First-principles data

When HfO$_{2}$:Er (Pca2₁, 6.25% cation-site substitution, 1.56% of O sites vacant for charge balance) (epitaxially strained to the (111) plane of the polar phase at 0% biaxial strain, in its own lowest-energy orientation, single Hf$_{30}$Er$_{2}$O$_{63}$ SQS) is calculated with r²SCAN+rVV10, the average Bader charge of Er is 2.20 e, the average Bader charge of Hf is 2.73 e and the average Bader charge of O is -1.37 e.